Calculated properties

We ran r²SCAN+rVV10 on MgCdGe2O4 (Pm) and found that its computed direct gap E_g,dir is 1.904 eV. When Zr2NbN3 (Cmmm) is calculated with PBEsol (remark: doubtful: it includes the strain energy of another functional's geometry), the formation energy is -1.70 eV/atom. We ran PBE on Mg₄CdS₅ (R3m) (at the lattice parameters of Mg₄CdSe₅) and found that its effective mass of electrons is 0.23 m₀. We ran LDA on InAgP₂O₆ (C2) (remark: doubtful: it includes the strain energy of another functional's geometry) and found that its formation energy is -1.73 eV/atom. We ran rSCAN on SnGe (Pm) (+3.38% shear deformation between [010] and [001]) and found that its computed E_g is 0.00 eV. We ran PBEsol on GaAlP₂ (R3m) (under biaxial strain of -1.5% in the (0001) plane) and found that its energy relative to the unstrained structure is 5.096 meV/atom and its avg. in-plane stress (+ = tension) is -2.718 GPa. When GaAlNSb (P3m1) is calculated with HSE03, the computed E_g is 0.00 eV. Experimentally, PbSe (Fm-3m) has a smallest direct gap of 0.29 eV (rocksalt, 300 K, direct). We ran PBE on B1 lead monoselenide and found that its computed direct gap E_g,dir is 0.574 eV. When half-Heusler DyNiSb is calculated with LDA, the net magnetic moment μ is 1.65 μB/atom. We ran MACE-MPA-0+D3(BJ) (machine-learned potential) on 2H-SnS2 (P-3m1) and found that its E − E(I4̄2d) is -122.1 meV/atom. When Hf5Co4Ni (P4/mmm) (+3% biaxial strain in the (001) plane) is calculated with LDA, the density of states within about 0.2 eV of the Fermi energy is 1.033 states/eV per atom and the largest local magnetic moment (spin contribution) is 0.000 Bohr magnetons. When Cs₂PbO₃ (Cmc2₁) is calculated with TPSS, the atomic volume is 23.4 Å^3/atom. We ran PBE on PdHfO₃ (R3̄) (uniaxially strained by +1% along [0001]) and found that its a-axis lattice constant is 5.475 Å, its c is 14.93 Å, its theoretical density is 8.558 g/cm3, its mean nearest-neighbour (NN) spacing is 2.085 Å, its shortest Hf–neighbor distance in the first coordination shell is 2.039 Å and its maximum first-shell bond length around hafnium is 2.190 Å. We ran SevenNet-0 (machine-learned potential) on L10 TiGa (P4/mmm) (ε_biax = +2.4% in the (001) plane, all other strains zero) (remark: without LO-TO splitting) and found that its highest phonon wavenumber at q = 0 (without LO–TO splitting) is 184 cm^-1. When Sr₂Cl₂BrI (R3m) (under biaxial strain of +3.6% in the (0001) plane) is calculated with PBEsol (remark: doubtful), the m_h* (harmonic average over directions) is 1.603 m₀. When TaCr₄C₅ (R3̄m) (spin polarisation off) is calculated with PBE, the density of states within about 0.2 eV of the Fermi energy is 0.806 states/eV per atom. We ran PBE on MnFe2Co (C2/m) (-3.6% uniaxial strain along [100]) and found that its computed E_g is 0.00 eV. We ran HSEsol on a sheet of SnO2 and found that its E_vac − E_VBM is 9.71 eV. We ran PET-OMAD-S+D3(BJ) (machine-learned potential) on YSc4N5 (Immm) (remark: without LO-TO splitting) and found that its highest phonon wavenumber at q = 0 (without LO–TO splitting) is 661 cm^-1. We ran PBE on a sheet of Bi2Te3 and found that its E_vac − E_VBM is 5.43 eV. When Li2MnO3 (C2/m) is calculated with PBEsol (remark: not the ground state), the mean bond length between the Mn site and its 3 nearest neighbours is 1.681 Å. When a nanosheet of gallium monotelluride (biaxial strain ε_∥ = +6%) is calculated with PBEsol (remark: without LO-TO splitting), the highest phonon wavenumber at q = 0 (without LO–TO splitting) is 264 cm^-1. When CuBiTe₂ (R3m) is calculated with LDA, the atomic volume is 31.2 Å^3/atom. When In3AlO6 (R3) is calculated with RPBE, the effective mass of electrons is 0.22 m₀.